At the LAK on r2SCAN geometries level, rutile GeO2 (P42/mnm) containing 7.5×10²⁰ cm⁻³ substitutional Nb on Ge sites (2.08% site fraction) (periodic array of neutral dopants, at the undoped r2SCAN lattice, no spin-orbit coupling) (remark: not checked against measurements) shows a share of the conduction band edge on Nb of 0.2 % and a spin splitting of the conduction band edge (minority minus majority) of 0.003 eV.